Computed values

When an In atom (bonded to 5 O; 3.90 Å from the defect) at an O vacancy holding one H (charge -1; as H on metal; the missing O was bonded to 1 In, 1 Ga and 2 Zn; nearest metals Ga at 2.0 Å, In at 2.1 Å, Zn at 2.3 Å, Zn at 2.4 Å and In at 3.6 Å) in glassy InGaZnO4 is calculated with LAK on r2SCAN geometries (remark: such values missed their lab check, which had only other elements; a learned potential made the glass; it may ionize in a larger cell; metals trap two of the electrons, and in HSE06 such forms are almost never as stable as charge +1), the C_Q (e²qQ/h) of ¹¹⁵In is 155 MHz.